First-principles data

| Crystal | Case | Method | Remark | Result |
|---|---|---|---|---|
| gaseous Cu(NH3) | name: amminecopper | r2SCAN-D4//ωB97X-D3(BJ) | not checked against measurements | adiabatic electron affinity (the anion is in loosely held pieces) 0.78 eV; anion vertical detachment energy (the anion is in loosely held pieces) 1.46 eV |
| gaseous Zr(tBu)(OMe)3 | name: (tert-butyl)trimethoxozirconium | PBE0-D3(BJ)//ωB97X-D3(BJ) | not checked against measurements; the ion is at best metastable | adiabatic electron affinity -0.32 eV; anion vertical detachment energy 0.67 eV |